Simulation summary

[r2SCAN+rVV10] an NbOI2-type monolayer of NbOI2, at -1% biaxial strain, relaxed from a polar start (remark: not checked against measurements): min. Nb-O bond length (Nb CN 6) = 1.88 Å, longest Nb-O distance for 6-coordinate Nb = 1.98 Å, min. Nb-I bond length (Nb CN 6) = 2.78 Å, longest Nb-I distance for 6-coordinate Nb = 2.89 Å